Relaxed structures from a DFT study of the aqueous equilibrium [Sn(C2O4)(H2O)2] + C2O4²⁻ ⇌ [Sn(C2O4)2]²⁻ + 2 H2O; ligand, in any protonation state: oxalate

They can include metastable forms and fragments. Learned potentials proposed many of the starting structures.

A dissolved species (4 C, 8 O and 1 Sn atoms, charge -2, singlet), relaxed in B3LYP-D4 in a continuum of water:
13
pbc="F F F"
Sn -1.492 -0.813 -0.582
O 0.516 -0.448 -1.455
C 1.517 -1.175 -1.106
O 2.661 -1.054 -1.549
C 1.215 -2.284 -0.037
O 0.004 -2.343 0.361
O 2.141 -3.015 0.337
O -0.91 0.224 1.291
C -0.896 1.509 1.343
O -0.605 2.168 2.343
C -1.285 2.251 0.015
O -1.565 1.491 -0.971
O -1.302 3.488 0.01

A dissolved species with 12 outer waters (4 C, 24 H, 20 O and 1 Sn atoms, charge -2, singlet), relaxed in B3LYP-D4 in a continuum of water:
49
pbc="F F F"
Sn -1.359 -2.413 -2.147
O 0.658 -1.851 -3.218
C 1.711 -1.858 -2.495
O 2.827 -1.45 -2.839
C 1.517 -2.419 -1.049
O 0.307 -2.666 -0.709
O 2.499 -2.585 -0.318
O -2.227 -1.556 -0.123
C -2.291 -0.29 -0.007
O -2.736 0.34 0.964
C -1.739 0.515 -1.225
O -1.37 -0.182 -2.228
O -1.67 1.751 -1.17
O -0.232 2.724 1.1
H -0.348 2.226 1.943
H -0.944 2.424 0.502
O -2.332 0.107 -4.984
H -1.367 0.17 -5.166
H -2.346 0.09 -4.012
O 2.723 1.398 -2.22
H 1.89 1.759 -2.6
H 2.813 0.503 -2.598
O -0.164 1.276 3.489
H 0.631 0.726 3.264
H -0.909 0.637 3.57
O 1.471 0.696 0.169
H 1.98 0.955 -0.632
H 0.929 1.481 0.406
O -1.233 -2.822 2.239
H -1.57 -2.133 2.851
H -1.542 -2.499 1.367
O 2.059 -0.124 2.707
H 1.885 -1.095 2.671
H 1.988 0.16 1.763
O 0.463 0.314 -5.02
H 0.426 1.074 -4.399
H 0.593 -0.466 -4.438
O -2.265 -0.535 3.486
H -2.599 -0.254 2.597
H -3.02 -0.474 4.09
O 0.278 2.403 -3.117
H 0.232 3.341 -3.355
H -0.443 2.255 -2.462
O 1.546 -2.826 2.354
H 0.562 -2.842 2.281
H 1.87 -2.838 1.427
O 0.189 2.666 5.829
H 0.076 2.137 5.001
H 0.585 2.049 6.462

A dissolved species with 12 outer waters (4 C, 26 H, 21 O and 1 Sn atoms, charge -2, singlet), relaxed in B3LYP-D4 in a continuum of water:
52
pbc="F F F"
Sn 0.232 1.059 -1.907
O 2.411 1.313 -1.227
C 3.062 0.331 -0.724
O 4.249 0.35 -0.393
C 2.236 -0.986 -0.53
O 1.041 -0.961 -0.965
O 2.784 -1.954 0.022
O -0.286 1.287 0.245
C -0.4 2.432 0.802
O -0.757 2.611 1.974
C -0.066 3.671 -0.095
O 0.197 3.408 -1.309
O -0.079 4.803 0.417
O -2.173 -0.222 -1.498
H -2.449 -0.5 -2.402
H -1.904 -1.05 -1.026
O -3.936 1.008 0.169
H -4.798 0.578 0.077
H -3.347 0.551 -0.484
O 5.303 -3.044 -0.725
H 4.983 -3.967 -0.832
H 4.504 -2.554 -0.444
O -0.605 5.684 2.936
H -0.426 5.263 2.058
H -0.76 4.94 3.537
O 4.149 -5.616 -0.981
H 4.551 -6.271 -0.39
H 3.32 -5.325 -0.517
O -1.136 -2.368 -0.155
H -1.265 -2.187 0.811
H -0.257 -1.976 -0.376
O -1.477 -1.799 2.486
H -1.926 -0.912 2.548
H -2.064 -2.414 2.951
O 1.985 -4.593 0.297
H 1.078 -4.767 -0.046
H 2.135 -3.626 0.184
O -0.618 -4.995 -0.627
H -0.899 -4.062 -0.439
H -1.123 -5.54 -0.006
O 2.895 3.936 -2.056
H 1.939 4.073 -1.914
H 2.992 3.004 -1.77
O -2.858 7.272 2.775
H -2.528 8.182 2.81
H -2.046 6.711 2.831
O -2.885 -0.879 -4.086
H -2.098 -0.776 -4.644
H -3.14 -1.808 -4.199
O -2.648 0.642 2.591
H -3.165 0.742 1.755
H -1.924 1.3 2.491
